First-principles data

gas-phase dissociation ZnH(NEt2)⁺ → Zn(NEt2)⁺ + H by ωB97M-V//ωB97X-D3(BJ) (remark: not checked against measurements) -> 0 K dissociation energy 3.29 eV
gaseous TiOF2, name: difluorooxotitanium by ωB97X-D3(BJ) -> d(Ti–O) 1.588 Å, Ti(center)–F(ligand) distance 1.796 Å, ∠F–Ti–F 127 °, ∠F–Ti–O 116 °
adsorbate-free Ru (0001) facet, Cl atom (in ClMoO; bonded to Mo) of reacted MoOCl4 (split into ClMoO (on Ru) and 3 × Cl (on Ru)), coverage 0.99 per nm² by RPBE ΔSCF on r2SCAN+rVV10 geometries (remark: not checked against measurements; other products may be lower) -> chemical shift of the chlorine 2p3/2 binding energy relative to chlorine bonded to molybdenum in MoOCl4 vapour, corrected by adding the work function of the adsorbate-free surface -2.50 eV
the aqueous conversion of [In(NO3)(OH)(H2O)4]⁺ (octahedral, singlet, ligand bound by 1 O) to [In(NO3)(OH)(H2O)3]⁺ (octahedral, singlet, ligand bound by 2 O), balanced by liquid water; ligand, in any protonation state: nitrate by r2SCAN-D4/SMD//B3LYP-D4 with no outer waters (remark: not checked against measurements) -> ΔG⦵ at 25 °C 9.2 kJ/mol
Al adatom on Al-terminated θ-CuAl2(110), top atoms shifted to the lowest form found in the cut's own cell by r2SCAN + transition-state theory with r2SCAN vibrations (remark: this method missed its lab check on pure metals' adatoms) -> log10 of the defect diffusivity perpendicular to [1-11] in cm²/s at 300 °C -6.1, log10 of the surface mass-transport diffusivity δD (cm³/s) at 100 °C across [1-11], stoichiometric crystal -21.6, log10 of the surface mass-transport diffusivity δD (cm³/s) at 300 °C across [1-11], stoichiometric crystal -17.5, log10 of the surface mass-transport diffusivity δD (cm³/s) at 400 °C across [1-11], stoichiometric crystal -16.4
gas-phase reaction PH → P + H by CCSD(T)//PBE0-D3(BJ) -> bond dissociation enthalpy at 298 K 292.0 kJ/mol
an O dangling bond (backed by two Al) near the interface of amorphous Al2O3 on monolayer MoS2, 2.0 Å into the amorphous Al2O3 from interface 2 by HSE06+D3(BJ) (remark: one site in one model; the defect moves or rebonds away from this site; this method missed its lab check) -> E(+1/0) − E_v, 1L-MoS2 0.24 eV
supported Ta cluster of 3 atoms on α-SiO2(101) (cristobalite) with 4.9 single SiOH/nm² by r2SCAN+rVV10 (remark: this method missed its lab check; reactions weren't searched for, so a lower one may exist) -> energy of a surface-bond-breaking form relative to the ground-state intact form -4.99 eV
gas-phase dissociation MoEtCl3 → MoCl3 + C2H5 by B2GP-PLYP-D3(BJ)//ωB97X-D3(BJ) (remark: not checked against measurements) -> BDE(0 K) 2.29 eV
asymmetrical tilt grain boundary Σ3 (11-1)/(-1-15), rotation axis [1-10], in fcc Al by r2SCAN (remark: this method missed its lab check) -> GB energy 0.521 J/m2, areal excess volume 0.32 Å
Zn (space group P63/mmc), coherent twin boundary on (10-11), after sliding sideways from the ideal structure by r2SCAN (remark: not checked against measurements) -> fault energy per unit area 198 mJ/m²
Si2H6 adsorbed on Si-terminated ZrSi2(021) (axes c < a < b) by detailed balance with unit sticking on r2SCAN+rVV10//rev-vdW-DF2 (remark: the same calculation in rev-vdW-DF2 missed its lab check on binding energies; a pose with a barely broken bond is lower; some starts fell apart, so it may be short-lived) -> log10(k_des/s⁻¹) at 200 °C 11.0, log10(k_des/s⁻¹) at 300 °C 11.9, log10(k_des/s⁻¹) at 400 °C 12.5